[r²SCAN] tetragonal Ag₂ZnSiO₄ (I4̄), (100) surface, 9.9-Å-thick slab: average nearest-neighbor distance = 1.823 Å, film thickness t from the outermost nuclear positions = 8.931 Å, minimum nearest-neighbour distance = 1.615 Å